[transition-state theory on r2SCAN+rVV10] α-cristobalite SiO2(101) with 4.9 single silanols per nm², etch step (*O)3SiCl + H2O(g) → (*O)2SiCl(OH) + *OH (H2O breaking the Si-O back bond), 1.63 nm² cell (remark: this method missed its lab check on barriers; a higher saddle may lie on the way): log10 reaction rate (s⁻¹ per free site, from gas, 1 Torr, 25 °C) = -15.0, log10 reaction rate (s⁻¹ per free site, from gas, 1 Torr, 250 °C) = -7.8, log10 reaction rate (s⁻¹ per free site, from gas, 1 Torr, 600 °C) = -3.7, log base 10 of the per-second reaction rate constant of the adsorbed species at 25 °C = -15.0, log base 10 of the per-second reaction rate constant of the adsorbed species at 250 °C = -3.4, log base 10 of the per-second reaction rate constant of the adsorbed species at 600 °C = 2.7
[ωB97X-D3(BJ)] gaseous WOCl4(AsH3), name: (arsine)tetrachlorooxotungsten: ZPE = 0.924 eV
[ωB97M-V//ωB97X-D3(BJ)] gas-phase DEA pathway of Ru(OH)₃ with Ru(OH)₂⁻ as the ionic fragment and OH as the neutral fragment (remark: not checked against measurements): 0 K thermochemical limit for the reaction = 1.47 eV
[ωB97M-V/SMD//B3LYP-D4] second intermediate in the aqueous cleavage of the Ge-Si bond of Ge(OSiH3)2(SiH3)-SiH3 (a cluster model of SiGe under its native oxide) by F⁻, 3 further explicit waters, etchant at 1 mol/L, associative path; at this point: with the bond broken and a new group on the center: intrinsic atomic orbital partial charge on the central germanium atom = 1.31 e, IAO atomic charge on the departing Si atom = -0.26 e, Wiberg bond index of the newly formed Ge–F bond = 0.44
[RPBE] Mn_Ti substitutional defect at the (011) twin boundary in C54-type TiSi₂, one solute atom per 1.13 nm², with a the shortest axis and c the longest (remark: not checked against measurements): energy change on moving the solute from a substitutional site in bulk TiSi₂ to the most stable segregation site = 0.00 eV
[HSE06-D3(BJ)//r2SCAN+rVV10] amorphous HfO2 with 6.7 OH per nm², reaction O-H* + HfCp(NMe2)3 → O-Hf(C5H5)(NMe2)2* + HNMe2 (HfCp(NMe2)3 = (cyclopentadienyl)tris(dimethylamido)hafnium) at a full inhibitor layer of butyltrihydroxysilane (bound by Si(nBu)(OH)3 + OH* → SiC4H11O3* + H2O; 4.2 per nm²), 1.19 nm² cell (remark: not checked against measurements; from a constrained structure, not a true saddle; one patch of a glass that a learned potential made; the reference layer relaxed to a lower form): E_TS − E(separated reactants) = 6.41 eV, reaction barrier from the adsorbed state = 7.17 eV, transition-state destabilization by the inhibitor (positive if raised), inhibited minus uninhibited surface at their respective best sites = 8.16 eV
[r2SCAN meta-GGA] amorphous InGaZnO4 of low density (5.24 g/cm³), O atom (bonded to 1 In and 3 Zn; to 2 In and 2 Zn without the defect; 2.95 Å from the defect) at interstitial H (charge -1; as H on metal; nearest metals Zn at 1.7 Å, Zn at 1.8 Å, Ga at 3.3 Å, In at 3.5 Å and In at 3.6 Å) (remark: not checked against measurements; a learned potential made the glass; usually not the lowest form at this charge; includes a lasting rearrangement of the glass; without the cell's charged background, about 0.2 eV higher per unit of positive charge; with the core hole its sign may differ): O 1s XPS binding energy shift (initial-state approximation) referenced to the mean of all O sites in the defect-free film = -0.14 eV, change in the atom's initial-state O 1s binding energy on introducing the defect = 0.18 eV
[ωB97M-V/C-PCM//B3LYP-D4] Si–O bond-breaking reaction of the SiO₂ model cluster Si(OSiH₃)(OH)₂-OSiH₃ with HO₂⁻ (O–O bond retained) in water, 3 further explicit waters, etchant at 1 mol/L, associative path (remark: this method missed its lab check; the change with temperature is unreliable): log10 of the Eyring rate constant per bond (s⁻¹) at 80 °C and 1 M etchant = 3.8
[B2GP-PLYP-D3(BJ)//ωB97X-D3(BJ)] gas-phase dissociative ionization e⁻ + BH2(NHtBu) → BH(NHtBu)⁺ + H + 2 e⁻ (remark: not checked against measurements): 0 K thermochemical limit for the reaction = 10.58 eV
[RPBE] adsorbed Ta atom on Si-terminated Ta₂Si(211) (CuAl₂ type), ideal cut (remark: the same calculation in r2SCAN missed its lab check on pure metals' adatoms; its lowest form is Ta on Si's site plus Si adatom; another, rearranged cut of this plane is lower; this ideal face wouldn't be stable in equilibrium): activation energy for migration along [1̄11] = 1.37 eV, total activation energy of diffusion (E_form + E_mig) in the [1̄11] direction, stoichiometric crystal at 300 °C = 2.31 eV, migration energy in the [1̄11] direction referenced to the lowest metastable state on the path = 0.58 eV, relative saddle energy (path ∥ [1̄11], unreconstructed defect taken as zero) = 0.92 eV, migration energy E_m for motion across [1̄11] = 2.32 eV, diffusion activation energy Q = E_f + E_m across [1̄11], stoichiometric crystal at 300 °C = 3.26 eV
[r2SCAN meta-GGA] Rh (fcc) sigma-9 (221)[11̄0] symmetric tilt boundary containing P, most stable interstitial site, one solute atom per 0.87 nm² (remark: this method missed its lab check): dopant or impurity segregation energy, bulk Rh substitutional site as zero (negative if trapped) = -1.75 eV
[LAK on r2SCAN geometries] amorphous In-Ga-Zn-O (In:Ga:Zn = 5:1:6), O atom (bonded to 2 In and 1 Zn; 2.59 Å from the defect) at interstitial H (charge -1; as H on metal; nearest metals Zn at 1.7 Å, In at 2.0 Å, In at 2.6 Å, Zn at 3.0 Å and Ga at 3.1 Å) (remark: such values missed their lab check; a learned potential made the glass; usually not the lowest form at this charge; the sign means little, as η is near 1): oxygen-17 quadrupolar coupling C_Q = 2.83 MHz